Calculated properties

When an O atom (bonded to 4 Zn; 3.58 Å from the defect) at an O vacancy (charge 0; the missing O was bonded to 1 In and 3 Zn; nearest metals Zn at 1.7 Å, In at 1.9 Å, Zn at 2.1 Å, Zn at 2.4 Å and Zn at 3.2 Å) in amorphous InZnO_x (In/Zn = 1/3) is calculated with r2SCAN (remark: such values missed their lab check; a learned potential made the glass; it may ionize in a larger cell), the ¹⁷O quadrupole coupling C_Q (eQV_zz/h) is 3.88 MHz and the EFG asymmetry parameter η is 0.03.
When Rh(CH3NC(CH3)NCH2)(CO)2 on Rh(111) is calculated with RPBE//rev-vdW-DF2 (remark: the same calculation in rev-vdW-DF2 missed its lab check; a bond is so stretched that an adsorbate may be little more than its pieces; a ligand is bound by another atom than usual), the E_form (ref. Rh(s), CH4(g), NH3(g), H2O(g), H2(g)) is 9.33 eV.